Computed values

PET-OMat-S (machine-learned potential) predicts that intermetallic Ni2InBi [Pmn21, orthorhombic] (remark: without LO-TO splitting) has a highest Γ-point phonon frequency of 208 cm-1.

MACE-MPA-0 (machine-learned potential) gives the palladium nickel germanide PdNiGe2 [P21/m, monoclinic] (remark: without LO-TO splitting) a highest Γ-point phonon frequency of 232 cm-1.

PBEsol predicts that PtNiGeSi [Pmm2] (remark: without LO-TO splitting) has a highest Γ-point phonon frequency of 390 cm-1.

PET-OMAD-S (machine-learned potential) gives CdZn2SSe2 [Cm] (remark: without LO-TO splitting) a highest Γ-point phonon frequency of 299 cm-1.

PET-OMat-S (machine-learned potential) gives NiZnAs2Te2 [Pmn21] (remark: doubtful: it relaxed to a cell whose proportions differ from the given one's by over 8%; without LO-TO splitting) a highest Γ-point phonon frequency of 257 cm-1.

PET-MAD-S 1.6 (machine-learned potential) gives Al5PAs3Sb [R3m, rhombohedral] (remark: without LO-TO splitting) a highest Γ-point phonon frequency of 434 cm-1.

PET-OMAD-S (machine-learned potential) predicts that the hafnium molybdenum arsenide HfMoAs4 [Cm, monoclinic] (remark: without LO-TO splitting) has a highest Γ-point phonon frequency of 279 cm-1.

PET-MAD-S 1.6+D3(BJ) (machine-learned potential) predicts that Sb4S3Te3 [C2/m, monoclinic] (remark: without LO-TO splitting) has a highest Γ-point phonon frequency of 245 cm-1.

PBEsol predicts that the indium gallium antimonide InGaSb2 [P3m1, trigonal] (remark: without LO-TO splitting) has a highest Γ-point phonon frequency of 205 cm-1.

PBE predicts that Hf3CN2 [P-3m1, trigonal] (remark: without LO-TO splitting) has a highest Γ-point phonon frequency of 598 cm-1.

MACE-MPA-0+D3(BJ) (machine-learned potential) gives the indium gallium aluminum arsenide InGaAlAs3 [P3m1, trigonal] (remark: without LO-TO splitting) a highest Γ-point phonon frequency of 349 cm-1.

PET-OMAD-S (machine-learned potential) gives MoB4 [Immm] (remark: without LO-TO splitting) a highest Γ-point phonon frequency of 837 cm-1.

SevenNet-l3i5 (machine-learned potential) gives YScInN3 [Imm2] (remark: without LO-TO splitting) a highest Γ-point phonon frequency of 525 cm-1.

PBEsol predicts that zinc silicon nitride [R3m, rhombohedral] (remark: without LO-TO splitting) has a highest Γ-point phonon frequency of 1005 cm-1.

MACE-MPA-0 (machine-learned potential) gives the lithium niobium bismuth oxide Li2NbBiO6 [R-3, rhombohedral] (remark: without LO-TO splitting) a highest Γ-point phonon frequency of 711 cm-1.

PBEsol gives VW3Ge2Si6 [C2/m, monoclinic] (remark: without LO-TO splitting) a highest Γ-point phonon frequency of 411 cm-1.

PBEsol gives the titanium tantalum carbide TiTaC [P3m1, trigonal] (remark: without LO-TO splitting) a highest Γ-point phonon frequency of 645 cm-1.

MACE-MPA-0 (machine-learned potential) predicts that intermetallic PtPd2Hg [C2/m, monoclinic] (remark: without LO-TO splitting) has a highest Γ-point phonon frequency of 178 cm-1.

MACE-MPA-0 (machine-learned potential) predicts that the zirconium titanium iron hydride ZrTiFe2H2 [Amm2, orthorhombic] (remark: without LO-TO splitting) has a highest Γ-point phonon frequency of 1184 cm-1.

PET-OMAD-S (machine-learned potential) gives CuInSSe [R3m, rhombohedral] (remark: without LO-TO splitting) a highest Γ-point phonon frequency of 328 cm-1.

PBEsol gives the zirconium titanium silicide ZrTiSi2 [Pmn21, orthorhombic] (remark: without LO-TO splitting) a highest Γ-point phonon frequency of 434 cm-1.

PET-MAD-S 1.6 (machine-learned potential) predicts that In3Al2As2Sb3 [R3m, rhombohedral] (remark: without LO-TO splitting) has a highest Γ-point phonon frequency of 359 cm-1.

PBEsol predicts that KO4Br [I41/a, tetragonal] (remark: without LO-TO splitting) has a highest Γ-point phonon frequency of 871 cm-1.

PBE+D3(BJ) gives a two-dimensional (2D) nanosheet of Bi2Te2S [R-3m, rhombohedral] (number of layers: 2) (remark: without LO-TO splitting) a highest Γ-point phonon frequency of 228 cm-1.